Calculated properties

Ge4LaNi6 in P-6m2, #187, In substitutional on Ge (In_Ge) (9-fold site), 1-in-12 replacement; DFT-r2SCAN; density of electronic states g(E) within roughly 0.4 eV on either side of the Fermi level: 0.574 states/eV per atom
ordered Mo0.25W0.75 in Fm-3m, #225; SG4; v_t (polycrystal): 2.974 km s⁻¹; θ_D^el: 394.9 K
CGa2Ti6 in P-62m, #189, neutral antisite C on the Ga sublattice (C_Ga), periodic cell with 27 atoms; DFT-HSE06; density of electronic states g(E) within roughly 0.4 eV on either side of the Fermi level: 0.515 states/eV per atom
BrCl5Cs2KMo in I4mm, #107; PBEsol+DMFT; calculated band gap: 1.90 eV